Computed values

Task: estimate the r²SCAN+rVV10 result for the reaction GaCl3(g) → GaCl2* + Cl* (dissociative adsorption; GaCl2 goes to the Ge rest atom and Cl to the Ge adatom) at an adatom and the nearest rest atom (bare Ge and bare Ge) on clean Ge(111)-2×2 with adatoms (1.66 nm² cell).
Answer: length of the new Ga-Ge bond in the product 2.40 Å and length of the new Cl-Ge bond in the product 2.19 Å